Simulation summary

HfSiO<sub>4</sub> in I4<sub>1</sub>/amd, (001)-plane biaxial strain: -3% by DFT-r2SCAN => perpendicular strain ε<sub>⊥</sub> along the (001) normal 2.152 %
InSnIBr<sub>2</sub> in C2/m by DD-r²SCANH => calculated bandgap energy 2.7 eV
CsRbMg<sub>2</sub>P<sub>2</sub> in P4mm by DD-RSH-CAM => calculated direct band gap 2.488 eV
Ca3TaO4 in P2/c by DFT-HSE06 => average DOS within approximately ±0.4 eV of the Fermi level 0.090 states/eV per atom
BeZnSe<sub>2</sub> in P3m1, [0001] axis strained uniaxially by -4.5% by DFT-PBEsol => E<sub>strained</sub> − E<sub>unstrained</sub> 18.18 meV atom⁻¹, uniaxial tensile stress (negative in compression) -6.498 GPa
SrCdWMoO8 in I-4 by DFT (LDA) => calculated direct band gap 2.695 eV
K<sub>2</sub>Ba<sub>2</sub>GaBO<sub>6</sub> in Cm by DFT-r2SCAN (remark: doubtful) => hole eff. mass (directional harmonic avg.) 5.129 mₑ
cubic Na<sub>3</sub>SbSe<sub>4</sub> by DFT-PBEsol (remark: without LO-TO splitting) => highest phonon wavenumber at q = 0 (without LO–TO splitting) 248 cm⁻¹
WGeSi in P4/mmm by vdW-DF2 => formation energy per atom 0.3 eV atom⁻¹
CuAl<sub>2</sub>Se<sub>4</sub> in P-42m by PET-OMAD-S (machine-learned potential) => VRH shear modulus G 5.95 GPa, Young's modulus E in the Hill approximation 17.10 GPa, single-crystal elastic constant C11 60.30 GPa, single-crystal elastic constant C12 45.74 GPa, single-crystal elastic constant C13 33.76 GPa, single-crystal elastic constant C33 60.43 GPa
AuTlI<sub>3</sub>Br in Cc by r²SCAN+rVV10 => calculated bandgap energy 0.5 eV
ordered Hg<sub>0.5</sub>Cd<sub>0.5</sub>Se in R3m by Stillinger-Weber (force field) => lowest zone-center optical phonon frequency (negative if imaginary) 36.59 cm⁻¹
AlB2-type HfB<sub>2</sub>, [11-20] axis strained uniaxially by -3% by rev-vdW-DF2 => lowest zone-center optical phonon frequency (negative if imaginary) 430.5 cm⁻¹
K<sub>2</sub>Li<sub>2</sub>ZrSe<sub>4</sub> in C222 by CAM-B3LYP => calculated bandgap energy 6.0 eV
MgScTiCSn in Pmmm, [010] axis strained uniaxially by +0.75% by DFT-r2SCAN => longest center-to-vertex distance in the Ti coordination polyhedron 2.136 Å, mean strain normal to the load axis -0.119 %
Cu<sub>2</sub>CdGeSe<sub>3</sub>Te in Cm, [010] axis strained uniaxially by -0.5% by MACE-MPA-0 (machine-learned potential) (remark: without LO-TO splitting) => highest phonon wavenumber at q = 0 (without LO–TO splitting) 225 cm⁻¹
TlKHgTe in F-43m by PET-OMat-S (machine-learned potential) => lowest zone-center optical phonon frequency (negative if imaginary) 34.61 cm⁻¹
CsK<sub>2</sub>Rb<sub>2</sub>F<sub>5</sub> in C2/m, [001] axis strained uniaxially by -1% by DFT-PBEsol (remark: without LO-TO splitting) => highest phonon wavenumber at q = 0 (without LO–TO splitting) 243 cm⁻¹
RbSrCO3F in P-6m2, +1% biaxial strain in the (10-10) plane by r²SCAN+D3(BJ)-ATM => total (electronic + ionic) dielectric constant 7
NiAs-type CrSe by LDA (VWN) (remark: not the ground state) => calculated bandgap energy 0.0 eV
CsRbCa<sub>2</sub>P<sub>2</sub> in P4mm by PET-MAD-S 1.6 (machine-learned potential) (remark: without LO-TO splitting) => highest phonon wavenumber at q = 0 (without LO–TO splitting) 247 cm⁻¹
HfTeH<sub>2</sub> in R3m by PET-MAD-S 1.6 (machine-learned potential) => V/N 14 Å^3/atom
CuAg<sub>2</sub>Al in I4/mmm by DFT-r2SCAN => average DOS within approximately ±0.2 eV of the Fermi level 0.270 states/eV per atom
SrMgPdZn in R3m by DFT-r2SCAN => average DOS within approximately ±0.2 eV of the Fermi level 0.505 states/eV per atom, average Fermi velocity 6.432 10⁵ m/s, orientationally averaged unscreened plasma frequency 5.373 eV, ω<sub>p</sub> (basal plane) 6.062 eV, Drude plasma energy ħω_p along the c axis 3.621 eV, (ρλ)_avg over directions 13.23 10⁻¹⁶ Ω m²